Calculated properties

compound  case  method  remark  result
the reaction CH2CHCH2* → CH2CHCH* + H* on Al/Cu-terminated θ-CuAl2(101)  -  RPBE//rev-vdW-DF2  the surface itself rearranges  E_a from the adsorbed reactant 1.34 eV
reaction Ir(cod)(Cp)* → Ir(cyclo[CCH2CH2CHCHCH2CH2CH])(Cp)* + H* on Ir(211) precovered with 7.7 O per nm²  1.82 nm² cell, cod: 1,5-cyclooctadiene  optB88-vdW//rev-vdW-DF2  the same calculation in rev-vdW-DF2 missed its lab check on clean surfaces' barriers; the barrier may be too high, as the path starts above the reactants' lowest state; the barrier may be too low, as DFT didn't follow the whole path; DFT didn't follow the whole path  E_a from the adsorbed reactant 1.50 eV
reaction Co(tmeda)Cl2* → Co(tmeda)Cl* + Cl* on Co/Si-terminated CoSi(100) precovered with 10.2 H per nm²  1.56 nm² cell, tmeda: tetramethylethylenediamine  rev-vdW-DF2  this method missed its lab check on clean surfaces' barriers  E_a from the adsorbed reactant 0.12 eV; TS energy vs. gas-phase reactant -1.37 eV
splitting of adsorbed SiH₃N(C(CH₃)(NCH₃))(CH₃) into surface-bound SiH₃ and N,N'-dimethylacetamidinate fragments on the CoSi₂(110) face terminated by both cobalt and silicon  Me-amd: N,N'-dimethylacetamidinate  rev-vdW-DF2  this method missed its lab check; it probably has a faster way to split; DFT didn't follow the whole path  E_a from the adsorbed reactant 0.08 eV; TS energy vs. gas-phase reactant -0.95 eV
Al–N(CH₃)₂ bond scission in adsorbed Al(N(CH₃)₂)2(EtCp) giving Al(N(CH₃)₂)(EtCp)* + N(CH₃)₂* on RuAl(100) with Al termination  -  rev-vdW-DF2  this method missed its lab check; an adsorbate's ring lies on the surface, and has nearly left its metal  E_a from the adsorbed reactant 0.91 eV
reaction AlH₃(N(CH₃)₃)* → AlH₃* + N(CH₃)₃* on Mo(110) carrying 14.3 preadsorbed Al per nm²  in-plane cell area 1.12 nm²  rev-vdW-DF2  this method missed its lab check on clean surfaces' barriers  E_a from the adsorbed reactant 0.67 eV; TS energy vs. gas-phase reactant -1.03 eV
the reaction Al(acac)Cl2* → AlCl2* + acac* on Al/Cu-terminated η2-CuAl(001) (axes b < c < a)  acac: acetylacetonate  optB88-vdW//rev-vdW-DF2  the same calculation in rev-vdW-DF2 missed its lab check; the saddle has no imaginary mode on a rigid slab; the barrier may be too low, as DFT didn't follow the whole path  E_a from the adsorbed reactant 1.56 eV; TS energy vs. gas-phase reactant -1.04 eV
reaction SiCH3* → CH3* + Si* on Ni/Si-terminated NiSi(010) (axes b < a < c)  -  RPBE//rev-vdW-DF2  -  E_a from the adsorbed reactant 1.11 eV
the reaction CH3OH* → CH2OH* + H* on Ru(0001) precovered with 2.5 acac per nm²  1.59 nm² cell, acac: acetylacetonate  RPBE//rev-vdW-DF2  the barrier may be too high, as the path starts above the reactants' lowest state; the reactant is unbound in this method, so this means little  E_a from the adsorbed reactant 0.15 eV
Si₂Cl₆* → SiCl₂SiCl₃* + Cl* on the Si-terminated C54 TiSi₂(111) surface with 8.8 Cl/nm² preadsorbed  in-plane cell area 1.36 nm²  RPBE//rev-vdW-DF2  the surface itself rearranges; the layer rearranges into a lower form than its reference; the layer has a lower arrangement that the search missed; counts from the reactant's rearranged layer; the search may have missed a lower arrangement of the layer; may include a further rebuilding of the surface; the reactant is unbound in this method, so this means little  E_a from the adsorbed reactant 3.07 eV
the reaction cyclo[C(CO)CHCHCHCH]* → cyclo[CCHCHCHCH]* + CO* on Rh(100)  -  RPBE//rev-vdW-DF2  -  E_a from the adsorbed reactant 0.79 eV; TS energy vs. gas-phase reactant -1.46 eV
reaction Si₂H₆* → SiH₃SiH₂* + H* on Si-terminated MnP-type RhSi(011) (axes b < a < c) precovered with 12.6 Si per nm²  in-plane cell area 1.58 nm²  rev-vdW-DF2  this method missed its lab check on clean surfaces' barriers; the search may have missed a lower arrangement of the layer  E_a from the adsorbed reactant 0.34 eV; activation barrier for the back reaction starting from separately adsorbed products 1.11 eV; TS energy vs. gas-phase reactant -0.10 eV
surface reaction Ta(CH₃)₂(NH)Cl₂* → Ta(CH₃)(NH)Cl₂* + CH₃* on the N termination of ε-phase TaN(101̄1)  -  r2SCAN+rVV10//rev-vdW-DF2  the same calculation in rev-vdW-DF2 missed its lab check  E_a from the adsorbed reactant 0.76 eV
cyclo[C(CHCH₂)CHCHCHCH](ads) → cyclo[C(CHCH₂)CCHCHCH](ads) + H(ads) over Al-terminated NiAl (100)  -  r2SCAN+rVV10//rev-vdW-DF2  the same calculation in rev-vdW-DF2 missed its lab check  E_a from the adsorbed reactant 2.21 eV
surface reaction Ni(CH₂CHCH₂)₂(a) → Ni(CH₂CHCH₂)(CH₂CCH₂)(a) + H(a) on the Si termination of NiSi₂(111) in the presence of 15.6 preadsorbed Si atoms per nm²  in-plane cell area 1.15 nm²  RPBE//rev-vdW-DF2  the barrier may be too low, as DFT didn't follow the whole path  E_a from the adsorbed reactant 1.61 eV; TS energy vs. gas-phase reactant 1.07 eV; coverage-induced shift of the transition-state energy from its clean-surface value, both relative to the gas phase 1.18 eV
reaction Sc(acac)3* → Sc(CH3C(O)CHC(CH2)O)(acac)2* + H* on Al/Sc-terminated Al3Sc(111) precovered with 3.4 C2H5 per nm²  2.03 nm² cell, acac: acetylacetonate  r2SCAN+rVV10//rev-vdW-DF2  the same calculation in rev-vdW-DF2 missed its lab check on clean surfaces' barriers; the layer rearranges into a higher form than its reference, and a lower one may exist  E_a from the adsorbed reactant 1.12 eV